MoPt3Cu2 (#123) | HISS | DOS near EF (about ±0.2 eV): 0.411 states/eV per atom
GdPdAl, (10-10) film, about 12 Å thick | PBEsol | DOS near EF (about ±0.2 eV): 0.917 states/eV per atom | spin polarization around the Fermi energy: -12.70 % | maximum site-projected spin moment: 6.997 μB
MgZrPd2, (110) film, about 9 Å thick, with Ga for the outermost Mg | PBEsol (remark: doubtful) | DOS near EF (about ±0.2 eV): 0.628 states/eV per atom
CrTaC2 (P4/mmm) | HSE06 | DOS near EF (about ±0.2 eV): 0.125 states/eV per atom | spin polarization around the Fermi energy: 2.98 % | maximum site-projected spin moment: 2.505 μB
TiZrTaSe6 (#146) | rVV10 | DOS near EF (about ±0.2 eV): 0.461 states/eV per atom
Ba2Sr6Au (#225) | r²SCAN (remark: doubtful) | DOS near EF (about ±0.2 eV): 1.216 states/eV per atom
Y2AsSb (#194), (11-20) surface plane, thickness t = 10.4 Å | mBEEF | DOS near EF (about ±0.2 eV): 0.161 states/eV per atom
Y2CuAl3 (#8) | r²SCAN | DOS near EF (about ±0.2 eV): 0.603 states/eV per atom